Calculated properties

hybrid DFT (HSE06) predicts that a P vacancy near the interface of Al2O3 on In-terminated InP(001) (1.9 Å into the InP from interface 2, the lower cation-terminated (001) face of InP against Al2O3, at a site bonded to 4 In) (remark: one site in one model; one charge is only metastable; the defect moves or rebonds away from this site; includes a wider rearrangement of the stack; this method missed its lab check) has a transition level above valence band of InP (+1/0) of 1.71 eV, a transition level below conduction band of InP (+1/0) of -0.39 eV, a transition level above valence band of amorphous Al2O3 (+1/0) of 3.01 eV and a transition level below conduction band of amorphous Al2O3 (+1/0) of 2.43 eV.